{"formula": "a-Al₂O₃ with a surface OH coverage of 7.2 per nm²", "case": "reaction C6H5S* + H* → PhSH at a full inhibitor layer of benzenethiol (bound by PhSH + OH* → C6H5S* + H2O; 2.7 per nm²), surface cell area 1.11 nm²", "xc": "transition-state theory on HSE06-D3(BJ)//r2SCAN+rVV10", "remark": "r2SCAN+rVV10 missed its lab check on layers' densities and losses; one patch of a glass that a learned potential made; other bonds change too; the reference surface relaxed to a lower form; the slab has a lower form", "EA (Arrhenius) for volatile product desorption at 250 °C [eV]": 0.80, "log10 of the first-order rate constant for desorption of the gaseous product in s⁻¹ at 250 °C": 9.7}
{"formula": "amorphous Si3N4 with 4.3 F and 4.3 NH per nm²", "case": "reaction N-H* + MoF6 → N-MoF5* + HF, 1.16 nm² cell, gas at 10 Pa", "xc": "transition-state theory on r2SCAN+rVV10", "remark": "not checked against measurements; its edge-sharing tetrahedra may be unusually reactive; one patch of a glass that a learned potential made; the slab has a lower form; with estimated vibrations", "EA (Arrhenius) for volatile product desorption at 250 °C [eV]": 0.38, "log10 of the attempt frequency for desorption of the volatile product in s⁻¹ at 250 °C": 16.1, "log10 of the first-order rate constant for desorption of the gaseous product in s⁻¹ at 250 °C": 12.5}